H-covered GaN(000-1), neutral Sb atom on N's site, H on three top atoms in four, 1.05 nm² cell by RPBE//r2SCAN+rVV10 (remark: r2SCAN+rVV10 missed its lab check; includes a rearrangement of the surface) => segregation energy from the fifth atomic layer to the top atomic layer (a covered site) (negative if favourable) -2.85 eV, segregation energy from the fifth atomic layer to the top atomic layer (a threefold site) (negative if favourable) -4.69 eV, segregation energy from the fifth atomic layer to the third atomic layer (negative if favourable) -0.79 eV